{"compound": "GaZn₈Ag₂", "space_group": "C2/m, No. 12", "system": "(001)-oriented surface, 6.3 Å film", "method": "r²SCAN+rVV10", "specific surface energy [J/m²]": 1.23}
{"compound": "NbCs₂Cl₄Br₂", "space_group": "I4/mmm, No. 139", "method": "vdW-DF-cx", "B0 [GPa]": 19}